r2SCAN predicts that K2CuMnS4 (Fddd) has an electron band mass of 1.00 mₑ.
r2SCAN+rVV10 gives AuSbS2 (C2/c) an electron band mass of 0.46 mₑ.
r2SCAN gives Ba5Er2Al2ZrO13 (P63/mmc) an electron band mass of 1.00 mₑ.
r2SCAN+rVV10 predicts that CsKGeSe3 (C2/m) has an electron band mass of 1.00 mₑ.
r2SCAN+U gives K2FeCl2F2 (C2/m) an electron band mass of 1.40 mₑ.
r2SCAN predicts that Rb4PbMg3F12 (Im-3m) has an electron band mass of 1.90 mₑ.
r2SCAN+rVV10 gives Fr3H2I (P-3m1) an electron band mass of 0.45 mₑ.
r2SCAN gives AgC4PN4F2 (Pbcm) an electron band mass of 11.00 mₑ.
r2SCAN gives Cm(OH)2F (P21/m) an electron band mass of 0.56 mₑ.
r2SCAN gives Sr2Ta2O7 (Fd-3m) an electron band mass of 0.90 mₑ.
r2SCAN predicts that scheelite-type LuVO4 has an electron band mass of 2.50 mₑ.
r2SCAN gives K3MnCr2S6 (C2/m) an electron band mass of 1.60 mₑ.